Simulation summary

According to rev-vdW-DF2, Al-precovered Mo(110) (14.3 Al per nm²) with adsorbed MoO₂Br₂ (1.12 nm² of surface per periodic cell) (remark: an adsorbed state may be short-lived; it may split as it lands) has a shortest bond from adsorbate Mo to surface Al of 2.51 Å, a shortest bond from adsorbate Br to surface Al of 2.58 Å, a shortest bond from adsorbate O to surface Al of 1.80 Å, a longest Mo-Br bond length within the adsorbate of 2.67 Å and a longest Mo-O bond length within the adsorbate of 2.09 Å.